Formula	Symmetry	Functional	Result
Ca2MgPd	P4/mmm	DFT (r2SCAN)	palladium electric field gradient (EFG) asymmetry parameter 0.00; magnitude of the Pd quadrupole coupling constant 37.8 MHz; highest zero-field quadrupole resonance frequency of the Pd nuclei 11.3 MHz
KCuThSe3	Cmcm	r2SCAN+rVV10	conduction-band effective mass 0.95 m_e
BaCu₂Sb₂	I4/mmm, tetragonal	DFT (r2SCAN)	C_abs/V of a small sphere in water (400–700 nm) 14 μm²/μm³; C_abs/V of a small sphere in water (700–1350 nm) 7.9 μm²/μm³
TiNiAs	Pnma, orthorhombic	DFT (r2SCAN)	mean Bader effective charge Q_B of Ti 1.36 e; mean Bader effective charge Q_B of Ni -0.24 e; mean Bader effective charge Q_B of As -1.12 e
SrMg30MnO32	P4/mmm	r2SCAN+U shifted to the HSE06 gap	direct-transition absorption onset at α = 1 × 10⁴ cm⁻¹ 6.16 eV; calculated E_onset − E_g 1.98 eV; direct-transition absorption onset at α = 10 × 10⁴ cm⁻¹ 6.70 eV; direct-transition absorption coefficient α(589 nm) 0.00 per μm; ideal solar cell efficiency for a 0.5 μm thick absorber with direct absorption only 0.0 %
Sr2CaSbN	P4/mmm	r2SCAN+rVV10	shear modulus of elasticity 46.0 GPa; elastic modulus (E) 108 GPa; Poisson's ratio (μ) 0.17; density 4.50 g cm⁻³; K 55.4 GPa; A^U 0.08
Y₂Pd₃ZnSn₄	P4̄m2, tetragonal	DFT (r2SCAN)	plasma frequency 4.32 eV; rms Fermi velocity ⟨v_F²⟩^(1/2) 6.48 ×10⁵ m/s; product of electrical resistivity ρ and carrier mean free path λ 18.0 ×10⁻¹⁶ Ω m²; minimum unscreened plasma frequency 3.39 eV; maximum plasma frequency 4.72 eV; ρλ along the most favorable axis 15.2 ×10⁻¹⁶ Ω m²
Na₂RhF₅	Cmcm, orthorhombic	r2SCAN shifted to the HSE06 gap	static index of refraction (electronic only) 1.54; electronic dielectric constant 2.37; refractive index at 589 nm 1.59; double refraction at long wavelengths 0.187; 589 nm birefringence 0.296; Abbe value 9.5
Ag5BiF8	I-4m2	hybrid DFT (HSE06)	calculated bandgap energy 3.1 eV
Ba₄ZnIr₂O₁₀	Cmc2₁, orthorhombic	DFT (r2SCAN)	conduction-band effective mass along c 35 m_e; electron mass parallel to the a-axis 36 m_e
YTiRuSi₂	I4̄m2, tetragonal	DFT (r2SCAN)	spectral position of the reflectivity minimum 430 nm; reflectance at the dip minimum 47 %
TiV	P21/m	DFT (r2SCAN)	plasma frequency 2.40 eV; rms Fermi velocity ⟨v_F²⟩^(1/2) 1.78 ×10⁵ m/s; product of electrical resistivity ρ and carrier mean free path λ 17.1 ×10⁻¹⁶ Ω m²; minimum unscreened plasma frequency 1.92 eV; maximum plasma frequency 2.85 eV; ρλ along the most favorable axis 12.4 ×10⁻¹⁶ Ω m²
C₄H₁₄O₆P₂Sn	P2₁/c, monoclinic	r2SCAN+rVV10 shifted to the HSE06 gap	n(589 nm) at 3° from c 1.60; refractive index n along [010] at λ = 589 nm 1.62; n (λ = 589 nm, E nearly ⊥ bc) 1.65
NaCeBr₄	C2/m, monoclinic	r2SCAN+rVV10	mean Bader effective charge Q_B of Na 0.88 e; mean Bader effective charge Q_B of Ce 1.97 e; mean Bader effective charge Q_B of Br -0.71 e
BaZrSi3O9	P-6c2	r2SCAN with spin–orbit coupling	hole-band spin splitting 4 meV; spin splitting of the conduction band 0.00 meV
Ti5ZnSb3	P63/mcm	DFT (r2SCAN)	magnitude of the Sb quadrupole coupling constant 89.8 MHz; highest zero-field quadrupole resonance frequency of the Sb nuclei 25.0 MHz
YPuO₂Te	I4mm, tetragonal	DFT (r2SCAN)	magnetic moment 1.0 μB/atom
rhombohedral lacunar spinel GaMo₄Se₈	-	DFT (r2SCAN)	mean Bader effective charge Q_B of Ga 1.05 e; mean Bader effective charge Q_B of Mo 1.05 e; mean Bader effective charge Q_B of Se -0.66 e
NpO₂(SO₄)	P2₁/c, monoclinic	DFT (r2SCAN)	electron DOS mass m_de 20 m_e; effective density of states for electrons at T = 300 K 2.3e+21 per cm³; spacing of the two lowest conduction bands in the spin channel of the CBM 0.00 eV; energy separation to the opposite-spin conduction band minimum 0.43 eV; density of states effective mass of holes 23 m_e; 300 K effective density of valence-band states N_V 2.8e+21 per cm³
Ba₃BiSc₂O₉	P3̄m1, trigonal	DFT (r2SCAN)	Ba 5p electron count per atom (filled states) 5.9; E_F-referenced center of mass of the occupied Ba 5p partial DOS -10.48 eV; Bi 6s electron count per atom (filled states) 0.9; E_F-referenced center of mass of the occupied Bi 6s partial DOS -8.51 eV; Bi 6p electron count per atom (filled states) 1.1; E_F-referenced center of mass of the occupied Bi 6p partial DOS -3.96 eV
Mg₄Ni₂In₃	C2/m, monoclinic	DFT (r2SCAN)	R at λ = 450 nm 64 %; R at λ = 550 nm 57 %; R at λ = 633 nm 59 %; R at λ = 650 nm 60 %
Tl2MnU2Se6	C2/m	hybrid DFT (HSE06)	calculated minimum direct energy gap 1.85 eV
U(PO₄)F	Pnma, orthorhombic	hybrid DFT (HSE06)	calculated minimum direct energy gap 3.36 eV
Mg₃Au₂	P3̄m1, trigonal	DFT (r2SCAN)	DOS(E_F) 0.40 per eV per atom